Relaxed structures from a DFT study of S on Zn's site at the S core of the 30° Shockley partial in ZnS (F-43m)

They can include metastable forms and reference structures, such as a clean host or a free molecule. Learned potentials proposed many of the starting structures, and made any amorphous part.

The defect in the dipole's cell (S289Zn287), relaxed in r2SCAN:
576
Lattice="20.4859 -18.6917 0.9476 19.2474 18.6917 -1.1336 0 0 15.2456" pbc="T T T"
S 10.457 8.948 -0.546
Zn 12.671 9.689 -0.453
Zn 25.904 9.763 -0.525
S 12.695 12.049 -0.454
S 25.9 12.069 -0.487
S 14.918 5.815 -0.391
S 21.554 5.832 -0.359
Zn 17.112 6.584 -0.355
Zn 23.731 6.637 -0.419
S 17.106 8.926 -0.392
S 23.715 8.954 -0.438
Zn 19.305 9.71 -0.388
S 19.317 12.044 -0.369
Zn 14.914 12.802 -0.383
Zn 21.52 12.844 -0.398
Zn 21.606 3.506 -0.274
S 21.545 15.172 -0.328
Zn 17.183 15.937 -0.295
S 24.019 -0.4 -0.076
Zn 19.587 0.387 -0.1
Zn 26.147 0.441 -0.103
Zn 12.929 0.341 -0.048
S 15.384 -3.512 0.136
Zn 17.553 -2.723 0.075
Zn 24.196 -2.739 0.114
S 28.75 -3.438 0.223
S 13.274 -6.665 0.343
Zn 28.737 -5.827 0.313
Zn 11.012 -2.692 0.368
Zn 8.856 -5.833 0.542
Zn 30.991 -2.779 0.544
S 8.838 -3.545 0.622
S 35.444 -3.542 0.633
Zn 4.51 -2.702 0.75
S 31.18 -0.401 0.814
S 37.772 -0.412 0.766
Zn 9.037 0.325 0.824
Zn 35.606 0.379 0.807
S 4.495 -0.378 0.934
Zn 2.362 0.426 0.956
S 35.749 2.707 0.985
Zn 4.822 3.536 1.126
Zn 31.472 3.596 1.115
S 31.452 5.888 1.179
Zn 29.253 0.625 1.32
S 9.316 2.678 1.256
Zn 7.108 6.632 1.29
S 29.255 2.869 1.35
S 11.557 5.769 1.423
Zn 27.022 6.687 1.357
S 27.016 8.987 1.368
Zn 24.816 12.875 1.428
Zn 11.552 3.373 1.47
S 24.854 5.856 1.483
Zn 13.759 6.547 1.499
Zn 20.433 6.61 1.546
S 13.777 8.909 1.459
S 20.417 8.94 1.516
Zn 15.983 9.681 1.509
Zn 22.61 9.74 1.473
S 16.009 12.029 1.523
S 22.615 12.063 1.499
Zn 18.218 12.815 1.539
S 16.122 2.712 1.614
S 22.732 2.719 1.64
Zn 18.301 3.489 1.64
Zn 24.882 3.544 1.56
S 18.245 5.825 1.557
S 18.258 15.153 1.606
Zn 20.472 15.959 1.587
S 14.151 -0.407 1.84
S 20.722 -0.398 1.819
S 27.32 -0.383 1.831
Zn 16.297 0.378 1.798
Zn 22.884 0.396 1.811
S 23.066 -15.933 2.048
S 18.685 -3.505 1.987
S 25.355 -3.483 2.04
Zn 14.253 -2.722 2.038
Zn 20.865 -2.728 1.978
Zn 18.712 -15.175 2.063
S 18.769 -12.844 2.129
S 25.366 -12.808 2.146
Zn 20.979 -12.054 2.106
S 20.991 -9.716 2.12
Zn 23.198 -8.943 2.131
S 16.56 -6.62 2.128
S 23.187 -6.598 2.091
Zn 18.746 -5.833 2.08
Zn 25.39 -5.84 2.132
Zn 27.563 -2.752 2.091
Zn 14.418 -12.05 2.209
S 14.401 -9.744 2.239
S 27.616 -9.7 2.214
Zn 16.591 -8.939 2.158
S 29.849 -6.596 2.239
Zn 12.159 -5.867 2.245
S 12.123 -3.582 2.216
Zn 29.837 -8.971 2.294
Zn 9.974 -8.938 2.385
S 9.959 -6.639 2.425
Zn 32.076 -5.882 2.394
S 32.113 -3.517 2.454
Zn 34.356 -2.774 2.542
Zn 7.799 -2.676 2.54
S 5.585 -3.503 2.638
S 7.829 -0.373 2.731
S 34.487 -0.425 2.706
Zn 32.356 0.423 2.742
Zn 38.856 0.396 2.694
Zn 5.698 0.408 2.787
S 1.283 -0.395 2.852
Zn 34.703 3.515 2.902
S 32.485 2.731 3.005
S 5.921 2.751 3.028
Zn 8.195 3.442 3.129
Zn 30.354 6.668 3.099
S 8.214 5.818 3.188
Zn 28.117 3.635 3.268
S 28.144 5.92 3.25
Zn 10.442 6.546 3.309
S 10.453 8.923 3.262
Zn 25.905 9.764 3.283
S 25.901 12.071 3.321
S 12.765 2.672 3.417
S 14.909 5.807 3.417
Zn 23.733 6.639 3.391
S 17.101 8.923 3.418
S 23.717 8.956 3.373
Zn 12.666 9.676 3.356
Zn 19.301 9.709 3.421
S 12.691 12.038 3.357
S 19.317 12.044 3.441
Zn 14.911 12.796 3.428
Zn 21.522 12.844 3.41
S 26.005 2.745 3.47
Zn 14.949 3.457 3.495
Zn 21.611 3.509 3.538
S 21.556 5.834 3.453
Zn 17.106 6.581 3.453
S 21.554 15.174 3.48
Zn 17.182 15.934 3.52
S 10.942 -0.548 3.64
S 19.441 2.717 3.558
S 17.442 -0.399 3.716
S 24.017 -0.399 3.735
Zn 19.603 0.388 3.713
Zn 26.145 0.441 3.707
Zn 12.992 0.332 3.755
S 15.393 -3.52 3.944
S 22.004 -3.499 3.897
Zn 17.558 -2.725 3.884
Zn 24.194 -2.738 3.925
S 19.772 -15.962 3.97
Zn 21.989 -15.16 3.955
S 22.058 -12.823 4.018
Zn 17.69 -12.056 4.042
Zn 24.275 -12.047 4.046
S 24.3 -9.699 4.049
Zn 19.887 -8.943 4.026
S 19.864 -6.61 3.989
Zn 15.444 -5.835 4.034
Zn 22.059 -5.838 3.989
S 28.749 -3.438 4.035
S 15.486 -12.859 4.104
S 17.688 -9.73 4.06
Zn 13.295 -8.965 4.149
Zn 26.513 -8.938 4.109
S 13.273 -6.664 4.136
S 26.521 -6.577 4.054
Zn 28.736 -5.826 4.127
Zn 11.042 -2.73 4.163
S 11.087 -9.725 4.271
Zn 8.86 -5.842 4.344
S 8.849 -3.548 4.419
S 35.443 -3.547 4.446
Zn 30.99 -2.779 4.357
Zn 4.519 -2.707 4.554
S 31.178 -0.402 4.625
S 37.77 -0.416 4.597
Zn 35.605 0.379 4.629
S 4.573 -0.375 4.695
Zn 9.123 0.319 4.664
Zn 2.416 0.413 4.745
S 35.748 2.707 4.802
Zn 4.833 3.521 4.927
Zn 31.47 3.596 4.927
S 31.449 5.888 4.993
Zn 29.251 0.624 5.131
S 9.324 2.673 5.051
Zn 7.119 6.599 5.081
S 29.254 2.868 5.162
S 11.559 5.762 5.234
Zn 27.021 6.682 5.167
S 27.015 8.982 5.177
Zn 24.815 12.863 5.238
Zn 11.57 3.373 5.275
S 24.853 5.854 5.294
Zn 13.762 6.544 5.31
S 13.776 8.906 5.27
S 20.413 8.939 5.326
Zn 15.983 9.68 5.32
Zn 22.607 9.737 5.283
S 16.01 12.028 5.334
S 22.613 12.061 5.309
Zn 18.221 12.815 5.35
S 16.119 2.709 5.423
Zn 18.299 3.489 5.449
Zn 24.882 3.542 5.372
S 18.241 5.824 5.366
Zn 20.429 6.608 5.356
S 18.269 15.155 5.417
Zn 20.484 15.961 5.397
S 22.733 2.718 5.453
S 20.726 -0.398 5.637
S 27.318 -0.383 5.642
Zn 16.322 0.377 5.611
Zn 22.887 0.395 5.625
S 14.182 -0.418 5.657
S 18.687 -3.506 5.799
Zn 14.269 -2.735 5.845
Zn 20.867 -2.729 5.79
S 23.081 -15.942 5.853
Zn 18.711 -15.175 5.885
S 18.764 -12.844 5.946
S 25.372 -12.824 5.949
Zn 20.973 -12.053 5.928
S 20.986 -9.716 5.936
S 16.56 -6.622 5.939
S 23.183 -6.596 5.905
Zn 18.746 -5.834 5.891
Zn 25.385 -5.836 5.947
S 25.352 -3.482 5.852
Zn 27.561 -2.751 5.902
Zn 14.417 -12.054 6.018
S 14.4 -9.749 6.043
S 27.619 -9.728 6.016
Zn 16.59 -8.942 5.969
Zn 23.192 -8.942 5.951
S 29.848 -6.607 6.048
Zn 12.17 -5.893 6.049
S 12.142 -3.608 6.018
Zn 29.836 -8.983 6.102
Zn 9.977 -8.957 6.19
S 9.967 -6.659 6.222
Zn 32.074 -5.888 6.205
S 32.111 -3.522 6.265
Zn 7.801 -2.717 6.337
S 5.585 -3.51 6.448
Zn 34.353 -2.777 6.353
S 7.825 -0.398 6.475
S 34.48 -0.429 6.52
Zn 38.899 0.39 6.505
Zn 5.698 0.419 6.588
Zn 32.352 0.423 6.555
S 1.342 -0.392 6.661
Zn 34.7 3.517 6.716
S 5.936 2.748 6.835
S 32.483 2.731 6.818
Zn 8.204 3.455 6.939
Zn 30.35 6.668 6.914
S 8.221 5.818 6.993
Zn 28.116 3.634 7.08
S 28.142 5.918 7.062
Zn 10.449 6.547 7.124
S 10.455 8.922 7.073
Zn 25.901 9.751 7.093
S 25.899 12.059 7.131
S 12.762 2.665 7.229
S 14.906 5.803 7.229
Zn 23.73 6.633 7.202
S 17.1 8.921 7.23
S 23.712 8.95 7.183
Zn 12.668 9.676 7.169
Zn 19.3 9.708 7.233
S 12.692 12.037 7.167
Zn 14.912 12.795 7.24
Zn 21.522 12.842 7.222
S 26.005 2.744 7.283
Zn 14.95 3.455 7.306
Zn 21.606 3.506 7.35
S 21.552 5.831 7.263
Zn 17.104 6.579 7.264
S 19.317 12.044 7.252
S 21.562 15.174 7.292
Zn 17.185 15.933 7.329
S 10.973 -0.588 7.399
S 19.435 2.714 7.37
S 17.44 -0.401 7.54
S 24.017 -0.4 7.549
Zn 13.01 0.329 7.546
Zn 19.603 0.387 7.53
Zn 26.145 0.44 7.52
S 22.002 -3.499 7.711
Zn 17.564 -2.727 7.698
Zn 24.193 -2.738 7.739
S 19.791 -15.966 7.782
Zn 22.013 -15.172 7.771
S 22.066 -12.832 7.829
Zn 19.882 -8.941 7.841
S 19.86 -6.609 7.803
Zn 15.447 -5.842 7.848
Zn 22.055 -5.837 7.802
S 15.398 -3.525 7.758
S 28.747 -3.442 7.845
S 15.481 -12.856 7.918
Zn 17.684 -12.054 7.857
Zn 24.286 -12.062 7.858
S 17.683 -9.728 7.874
S 24.303 -9.711 7.858
Zn 26.517 -8.951 7.912
S 13.28 -6.688 7.94
S 26.522 -6.587 7.861
Zn 28.734 -5.83 7.935
Zn 13.296 -8.986 7.958
Zn 11.056 -2.774 7.954
S 11.082 -9.724 8.09
Zn 8.871 -5.897 8.143
S 8.867 -3.601 8.197
Zn 30.988 -2.781 8.167
S 35.445 -3.548 8.255
Zn 9.166 0.391 8.294
Zn 4.527 -2.716 8.369
S 31.176 -0.403 8.437
S 37.777 -0.417 8.394
Zn 35.611 0.379 8.433
S 4.659 -0.38 8.537
Zn 2.474 0.403 8.571
S 35.752 2.707 8.61
Zn 31.469 3.596 8.74
Zn 4.872 3.506 8.762
S 31.448 5.888 8.806
Zn 29.249 0.624 8.943
S 9.319 2.667 8.864
Zn 7.13 6.6 8.898
S 29.253 2.868 8.974
S 11.557 5.764 9.049
Zn 27.019 6.681 8.98
S 27.011 8.981 8.991
Zn 11.566 3.379 9.087
S 24.851 5.853 9.106
Zn 13.762 6.545 9.125
S 13.777 8.906 9.082
S 20.41 8.933 9.137
Zn 15.984 9.68 9.133
Zn 22.603 9.726 9.096
S 16.011 12.028 9.145
S 22.602 12.049 9.122
Zn 24.803 12.832 9.053
S 16.105 2.704 9.239
Zn 24.88 3.541 9.183
S 18.238 5.818 9.176
Zn 20.427 6.603 9.167
Zn 18.221 12.814 9.162
S 18.268 15.153 9.227
Zn 20.483 15.958 9.209
S 22.731 2.717 9.264
Zn 18.29 3.483 9.262
Zn 16.306 0.372 9.429
Zn 22.886 0.395 9.439
S 14.154 -0.425 9.478
S 20.724 -0.399 9.452
S 27.318 -0.385 9.454
S 18.685 -3.506 9.616
Zn 20.866 -2.73 9.605
S 23.114 -15.951 9.669
Zn 18.716 -15.176 9.691
Zn 20.976 -12.054 9.735
S 20.987 -9.717 9.745
S 23.184 -6.599 9.714
Zn 18.743 -5.834 9.706
S 25.353 -3.485 9.663
Zn 14.279 -2.751 9.661
Zn 27.561 -2.753 9.713
S 18.766 -12.845 9.755
S 25.386 -12.836 9.762
Zn 14.414 -12.051 9.834
S 27.622 -9.726 9.822
Zn 16.586 -8.941 9.784
Zn 23.194 -8.944 9.757
S 16.556 -6.621 9.757
Zn 25.388 -5.842 9.755
S 12.161 -3.665 9.805
S 14.395 -9.744 9.864
Zn 29.837 -8.978 9.912
S 29.849 -6.604 9.857
Zn 12.174 -5.948 9.854
Zn 9.969 -8.95 10.012
Zn 32.075 -5.885 10.015
S 9.953 -6.649 10.057
S 32.112 -3.52 10.074
Zn 7.799 -2.9 10.131
S 7.918 -0.539 10.104
Zn 34.355 -2.775 10.162
S 5.565 -3.541 10.265
S 34.483 -0.427 10.325
Zn 38.893 0.392 10.303
S 1.332 -0.396 10.448
Zn 32.354 0.423 10.363
Zn 5.751 0.432 10.48
Zn 34.701 3.517 10.524
S 32.484 2.731 10.628
S 5.998 2.737 10.665
Zn 30.35 6.67 10.727
S 8.228 5.825 10.798
Zn 8.299 3.428 10.865
Zn 28.115 3.635 10.892
S 28.142 5.92 10.875
Zn 10.447 6.561 10.945
S 10.458 8.937 10.882
Zn 25.904 9.756 10.909
S 25.898 12.064 10.95
S 11.028 -0.77 10.962
S 14.91 5.808 11.042
Zn 23.73 6.634 11.015
S 17.103 8.922 11.041
S 23.714 8.951 10.996
Zn 12.671 9.685 10.98
Zn 19.303 9.708 11.045
S 12.694 12.046 10.977
Zn 21.521 12.842 11.039
S 12.729 2.702 11.065
S 26.004 2.744 11.094
Zn 14.938 3.459 11.124
S 21.552 5.831 11.075
Zn 17.108 6.579 11.076
S 19.317 12.043 11.064
Zn 14.914 12.8 11.05
S 21.556 15.172 11.104
Zn 17.185 15.935 11.138
S 19.433 2.714 11.18
Zn 21.604 3.505 11.161
Zn 19.594 0.386 11.343
Zn 26.146 0.44 11.332
S 17.429 -0.401 11.353
S 24.018 -0.401 11.361
Zn 13.001 0.414 11.352
S 22.004 -3.501 11.522
Zn 17.559 -2.727 11.514
Zn 24.195 -2.74 11.55
S 19.792 -15.965 11.587
Zn 22.014 -15.171 11.572
S 22.07 -12.831 11.634
S 19.862 -6.61 11.614
Zn 22.058 -5.839 11.613
S 15.391 -3.522 11.581
S 15.483 -12.856 11.73
Zn 17.686 -12.055 11.666
Zn 24.29 -12.057 11.662
S 17.685 -9.729 11.685
S 24.306 -9.708 11.664
Zn 26.522 -8.95 11.721
Zn 19.884 -8.943 11.65
S 26.524 -6.586 11.671
Zn 15.441 -5.84 11.665
Zn 28.737 -5.829 11.746
S 28.749 -3.44 11.656
S 9.237 -0.123 11.719
Zn 13.293 -8.973 11.782
S 13.27 -6.672 11.776
Zn 11.06 -2.93 11.769
S 11.082 -9.722 11.903
Zn 8.852 -5.837 11.987
Zn 30.99 -2.779 11.977
S 8.828 -3.535 12.081
S 35.445 -3.544 12.065
Zn 4.523 -2.713 12.202
S 31.177 -0.402 12.246
S 37.775 -0.414 12.196
Zn 35.609 0.379 12.24
S 4.607 -0.381 12.324
Zn 2.442 0.41 12.358
S 35.752 2.707 12.419
Zn 31.47 3.597 12.55
Zn 4.862 3.512 12.563
S 31.45 5.89 12.616
Zn 7.138 6.601 12.702
Zn 29.251 0.625 12.754
S 9.368 2.841 12.787
S 29.254 2.869 12.785
Zn 27.021 6.685 12.792
S 27.014 8.985 12.804
S 11.596 5.847 12.865
S 24.852 5.855 12.917
Zn 13.791 6.586 12.94
S 13.793 8.939 12.894
S 20.413 8.936 12.95
Zn 15.998 9.697 12.945
Zn 22.606 9.734 12.908
S 22.61 12.056 12.935
Zn 24.81 12.866 12.869
S 16.106 2.709 13.047
Zn 11.541 3.468 12.958
Zn 24.881 3.542 12.995
S 18.24 5.82 12.989
Zn 20.428 6.605 12.979
S 16.016 12.041 12.957
Zn 18.225 12.821 12.974
S 18.265 15.159 13.038
Zn 20.48 15.965 13.021
S 22.731 2.718 13.074
Zn 18.29 3.484 13.072
Zn 16.267 0.374 13.23
Zn 22.885 0.395 13.249
S 14.103 -0.403 13.265
S 20.723 -0.399 13.26
S 27.32 -0.384 13.265
S 18.686 -3.506 13.427
Zn 20.866 -2.73 13.415
S 23.101 -15.945 13.472
Zn 18.715 -15.176 13.497
Zn 20.979 -12.054 13.541
S 23.187 -6.599 13.524
Zn 18.745 -5.834 13.517
S 25.355 -3.485 13.474
Zn 27.563 -2.752 13.525
Zn 14.252 -2.725 13.47
S 18.769 -12.845 13.563
S 25.387 -12.826 13.563
Zn 14.416 -12.049 13.645
S 20.991 -9.717 13.554
S 27.624 -9.72 13.634
Zn 16.589 -8.94 13.596
Zn 23.198 -8.944 13.566
S 16.558 -6.62 13.568
Zn 25.39 -5.841 13.566
S 14.398 -9.743 13.678
Zn 29.839 -8.974 13.724
S 29.85 -6.599 13.669
Zn 12.165 -5.893 13.694
S 12.132 -3.606 13.681
Zn 9.971 -8.939 13.821
Zn 32.076 -5.882 13.827
S 9.956 -6.64 13.866
S 32.113 -3.517 13.886
Zn 34.355 -2.774 13.974
Zn 7.76 -2.59 14.045
S 5.574 -3.519 14.084
S 34.484 -0.426 14.135
Zn 38.881 0.393 14.11
Zn 32.354 0.423 14.174
S 1.318 -0.388 14.254
S 7.688 -0.351 14.278
Zn 5.629 0.436 14.324
Zn 34.702 3.517 14.334
S 32.485 2.731 14.438
S 5.918 2.78 14.486
Zn 30.352 6.674 14.537
Zn 8.207 3.511 14.596
S 8.205 5.885 14.649
Zn 28.117 3.637 14.704
S 28.144 5.921 14.686
Zn 10.441 6.569 14.75
S 12.769 2.688 14.861
S 26.005 2.745 14.905
Zn 14.948 3.463 14.94
S 10.883 -0.533 15.017
S 19.434 2.715 14.989
S 17.42 -0.398 15.146
S 22.005 -3.5 15.332
S 19.784 -15.964 15.397
Zn 22.006 -15.166 15.377
S 22.069 -12.827 15.443
S 19.865 -6.61 15.424
Zn 22.06 -5.839 15.423
S 15.485 -12.857 15.539
Zn 17.689 -12.055 15.475
Zn 24.292 -12.057 15.467
S 17.688 -9.73 15.495
S 24.307 -9.706 15.475
Zn 19.888 -8.943 15.46
Zn 26.522 -8.948 15.531
S 26.525 -6.584 15.483
Zn 15.442 -5.829 15.473
Zn 13.294 -8.965 15.592
S 11.084 -9.718 15.711
